Calculated properties

The etch step (*O)3Si(OH) + HF(g) + HF(g) → (*O)2SiF(OH) + *OH + HF(g) (HF breaking the Si-O back bond, with a second HF as the proton's relay) on α-SiO₂ (quartz) (101̄0) with 7.6 vicinal Si–OH per nm² (periodic slab with a lateral area of 1.31 nm²) was studied in transition-state theory on rev-vdW-DF2//r²SCAN+rVV10 (remark: r2SCAN+rVV10 missed its lab check on barriers; the products lie above the transition state; this method's largest rise lies between other states), where its decadic logarithm of the barrier-crossing rate constant in s⁻¹ from the adsorbed state at 25 °C equals -17.4, its decadic logarithm of the barrier-crossing rate constant in s⁻¹ from the adsorbed state at 250 °C equals -5.0 and its decadic logarithm of the barrier-crossing rate constant in s⁻¹ from the adsorbed state at 600 °C equals 1.6.